Calculated properties

compound, symmetry, method, Ru quadrupolar coupling magnitude [MHz], highest Ru NQR frequency [MHz], Vzz(Ga) [×10²¹ V/m²], gallium electric field gradient (EFG) asymmetry parameter, Ga quadrupolar coupling magnitude [MHz], highest Ga NQR frequency [MHz]
TiRuGa, "I4mm, No. 107", r²SCAN, 91.4, 27.4, -4.10, 0.00, 17.0, 8.48